Calculated properties

Task: estimate the LAK on r2SCAN geometries result for an O atom (bonded to 1 In and 3 Zn at 1.93 to 2.10 Å) in amorphous indium-zinc oxide (1:5 In:Zn) (defect-free, quenched sample 6) (remark: such values missed their lab check; a learned potential made the glass).
Answer: ¹⁷O quadrupolar coupling constant C_Q 2.36 MHz

Q: What does LAK on r2SCAN geometries give for an O atom (bonded to 2 In and 1 Ga; to 3 In and 1 Ga without the defect; 2.07 Å from the defect) at an O vacancy (charge +2; the missing O was bonded to 3 In and 1 Ga; nearest metals In at 2.4 Å, In at 2.4 Å, In at 2.5 Å, Ga at 2.6 Å and Ga at 2.6 Å) in a-In–Ga–Zn–O with cation ratio In:Ga:Zn = 2:3:1 (remark: such values missed their lab check; a learned potential made the glass; includes a lasting rearrangement of the glass)?
A: The ¹⁷O quadrupolar coupling constant C_Q is 4.76 MHz.